DFT results

Compound, Symmetry, Method, Resistivity times mean free path along worst axis [×10⁻¹⁶ Ω m²]
NbB2 (niobium diboride), No. 141, DFT (r2SCAN), 7.04